- Sc2SiTe (R-3m), +2% biaxial strain in the (10-10) plane, other dimensions held: PET-OMat-S (machine-learned potential) E_strain 8.566 meV per atom, average in-plane normal stress (+ tensile, − compressive) 2.840 GPa
- BN (Fmm2), -1% biaxial strain in the (010) plane: rev-vdW-DF2 E_strain 6.355 meV per atom, average in-plane normal stress (+ tensile, − compressive) -11.33 GPa
- Mg₃ZnO₄ (P6̄m2), -0.75% biaxial strain in the (0001) plane: LAK E_strain 1.227 meV per atom, average in-plane normal stress (+ tensile, − compressive) -2.155 GPa
- monoclinic Ga₂O₃, -2.4% uniaxial strain along [100], other dimensions held: DFT (PBEsol) E_strain 4.649 meV per atom, stress along the uniaxial loading direction (positive for tension) -5.414 GPa
- tungstenite (WS₂) (P6₃/mmc), +3.6% shear strain between [0001] and [11-20]: GFN1-xTB (tight binding) (remark: doubtful: it relaxed to a cell whose proportions differ from the given one's by over 8%) E_strain 0.811 meV per atom, tangential stress 0.405 GPa
- InGa4As2Sb3 (R3m), -1.5% uniaxial strain along [0001]: HSE06 hybrid DFT E_strain 2.109 meV per atom, stress along the uniaxial loading direction (positive for tension) -1.636 GPa
- GaAl₃N₃P (Amm2), -1% uniaxial strain along [010]: r2SCAN meta-GGA E_strain 0.988 meV per atom, stress along the uniaxial loading direction (positive for tension) -2.401 GPa
- ZnN₆ (P2₁/c), +1.5% uniaxial strain along [010], other dimensions held: r2SCAN+D3(BJ) E_strain 0.291 meV per atom, stress along the uniaxial loading direction (positive for tension) 0.455 GPa
- tetragonal SiS₂ (I4̄2d), +3.38% shear strain between [110] and [001]: PET-OMAD-S (machine-learned potential) E_strain 2.408 meV per atom, tangential stress 1.044 GPa
- Ba₂MgS₂Br₂ (I4/mmm), +2% biaxial strain in the (100) plane, other dimensions held: PET-OMat-S (machine-learned potential) E_strain 5.629 meV per atom, average in-plane normal stress (+ tensile, − compressive) 1.419 GPa
- In₃Al₂As₃Sb₂ (R3m), +3% biaxial strain in the (10-10) plane, other dimensions held: MACE-MPA-0 (machine-learned potential) E_strain 17.47 meV per atom, average in-plane normal stress (+ tensile, − compressive) 2.940 GPa
- TiO₂(B) (C2/m), +1% uniaxial strain along [010], other dimensions held: PET-MAD-S 1.6 (machine-learned potential) E_strain 1.130 meV per atom, stress along the uniaxial loading direction (positive for tension) 3.003 GPa